Computed values

Task: estimate the DFT (r2SCAN) result for MnNiCu2 (I4/mmm).
Answer: worst-axis ρ0λ 10.3 ×10⁻¹⁶ Ω m² and charge-current spin polarization Pj 50 %